Computed values

Crystal & Symmetry & Theory & Result \\
\hline
Mg$_5$Ag$_2$In$_2$ & Cmce, #64 & DFT-r2SCAN & ε$_2$^inter(3 eV) 4.3; ε$_2$^inter(5 eV) 1.2 \\
BiIrS & Pca2$_1$, #29 & DFT-r2SCAN & mean atomic volume 19.8 Å³/atom \\